Simulation summary

Nb2Sn3 (Cmce), (001) surface, 10.6 Å film | DFT (r2SCAN) | density of states N(E) averaged over approximately E_F ± 0.2 eV: 0.595 states/eV per atom
ζ′-SnAu5, tantalum substituting for gold (Ta_{Au}) (next to 10 Au and 2 Sn), 1/20 substitution | vdW-DF-cx | density of states N(E) averaged over approximately E_F ± 0.4 eV: 0.354 states/eV per atom
Sr3SiCl2 (Immm), (100) surface, 12.2 Å film | hybrid DFT (HSE06) | calculated electronic band gap: 0.6 eV
HfTiTe4 (P2/m), Bi substituting for Hf, 1 in 4 | r²SCAN+D3(BJ) | lattice constant a: 6.599 angstrom | b-axis length: 3.937 angstrom | c-axis lattice parameter: 6.844 angstrom | average bond length at the dopant site (6 nearest neighbors): 3.053 angstrom | change in cell volume per atom: 2.532 %
AgZr2Sc2 (I4/mmm) | DFT (r2SCAN) | density of states N(E) averaged over approximately E_F ± 0.4 eV: 1.180 states/eV per atom
hcp Ru (P63/mmc), substitutional copper (Cu_{Ru}), 4.17% Cu-doped, under +1.6% (0001) epitaxial strain | optB88-vdW | density of states N(E) averaged over approximately E_F ± 0.4 eV: 0.882 states/eV per atom
Zr2Al4C5 (C2/m), lithium substituting for aluminum (Li_{Al}) (site 2 of 2), 1/12 substitution | DFT-PBEsol (remark: doubtful: it relaxed to a cell whose proportions differ from the given one's by over 8%) | substitution energy: 2.7 eV
fluorite-type NpH2 | vdW-DF2 (remark: not the ground state) | net spin moment: 1.3 μ_B/atom
Cu3Sn (P63/mmc) | LDA+SOC | density of states N(E) averaged over approximately E_F ± 0.4 eV: 0.269 states/eV per atom
V2WSi6 (C222), (001) surface, 19.1 Å film | DFT (r2SCAN) | specific surface energy: 2.2 J/m2
Al3Co2Ti (P4/mmm), zinc substituting for aluminum (Zn_{Al}) (8-fold site), 1/12 substitution | hybrid DFT (HSE06) | density of states N(E) averaged over approximately E_F ± 0.4 eV: 0.352 states/eV per atom
(101) IrRu2Si3 surface (P4/mmm), 11.2 Å thick | DFT (r2SCAN) | density of states N(E) averaged over approximately E_F ± 0.2 eV: 0.256 states/eV per atom
CaIrO3-type ZnNaF3, neutral sodium vacancy (V_{Na}), supercell of 30 atoms | DD-RSH-CAM | calculated highest occupied to lowest unoccupied eigenvalue gap: 0.000 eV | largest local magnetic moment (spin contribution): 0.168 μB
BeCd2ZnS4 (R3m), (11-20) surface, 5.8 Å film | PET-OMat-S (machine-learned potential) | specific surface energy: 0.3 J/m2
dolomite-type BaB2SnO6, vanadium substituting for tin, 1/4 substitution | revTPSS (remark: doubtful: it includes the strain energy of another functional's geometry) | substitution energy: -1.1 eV
(11-20) AlZn3 surface (R-3m), 5.6 Å thick | DFT (LDA) | WF: 4.1 eV
W3Al8 (C2/m), (100) surface, 13.4 Å film | r²SCAN+SOC | specific surface energy: 2.5 J/m2
CoPt (R3m), Ni substituting for Co (site 3 of 4), 25% Ni | WC | density of states N(E) averaged over approximately E_F ± 0.4 eV: 1.196 states/eV per atom | spin polarization P close to the Fermi level: -50.89 % | total spin magnetic moment of the cell: 7.185 μB | largest local magnetic moment (spin contribution): 1.897 μB
Sn2Si3 (I-4m2), B substituting for Si (site 1 of 3), 8.33% B | DFT (LDA) | calculated highest occupied to lowest unoccupied eigenvalue gap: 0.000 eV
Ag3Mg (C2/m), neutral silver vacancy (V_{Ag}) (site 1 of 3), supercell of 32 atoms | vdW-DF-C09 | density of states N(E) averaged over approximately E_F ± 0.4 eV: 0.264 states/eV per atom
Ni2PtPdHf4Si4 (Pm) | hybrid DFT (HSE06) | D_calc: 10.02 g/cm3 | average nearest-neighbor distance: 2.514 angstrom | lattice constant a: 7.237 angstrom | b-axis length: 4.179 angstrom | c-axis lattice parameter: 7.240 angstrom | β angle of the conventional unit cell: 109.5 degrees
SrAu2SnSe4 (I222), (010) surface, 15.8 Å film | DFT-PBEsol | E_vac − E_VBM: 5.0 eV
CuRu3Y2 (R-3m), neutral ruthenium vacancy (V_{Ru}), 24-atom supercell, elemental reference states | DFT-PBEsol | defect formation energy: 1.6 eV
MnRhNiGa (F-43m) | DFT (r2SCAN) | average volume per atom: 13 Å³/atom
ordered Ta0.5Nb0.5Pt7 (P4/mmm), neutral platinum vacancy (V_{Pt}) (site 5 of 5), supercell of 32 atoms | SCAN | density of states N(E) averaged over approximately E_F ± 0.4 eV: 0.763 states/eV per atom
MoWTaP3 (P-6m2), vanadium substituting for molybdenum, 1/6 substitution | SOGGA | density of states N(E) averaged over approximately E_F ± 0.4 eV: 0.428 states/eV per atom
Ga3InTeSe3 (Cm), freestanding sheet, 2-layer | rVV10 | cleaving energy: 0.3 J/m2
SnPd5As2 (Immm) | DFT (r2SCAN) | formation enthalpy: -0.4 eV atom⁻¹
Ir3Cr (Pm-3m), aluminum substituting for chromium (Al_{Cr}), 1/8 substitution | PBEsol+DMFT | largest paramagnetic-state d-shell local moment at long times: 1.173 μB | maximum equal-time d-shell moment: 2.297 μB
BaMgPF (P4/nmm), neutral P vacancy, 64-atom cell | r²SCAN+D3(BJ) (remark: doubtful: the moment doesn't fit the electron count, so bands are partly filled on this k-mesh) | total spin magnetic moment of the cell: 0.750 μB | largest local magnetic moment (spin contribution): 0.025 μB
(110) Fe3Mn surface (P4/mmm), 3.9 Å thick | DFT-PBEsol | specific surface energy: 3.1 J/m2
InPdPtY, slab cut parallel to the (110) plane, roughly 12 angstroms thick | DFT-PBEsol | lattice constant a: 4.735 angstrom | b-axis length: 6.696 angstrom | average nearest-neighbor distance: 2.816 angstrom | vertical distance between the top and bottom atoms: 9.675 angstrom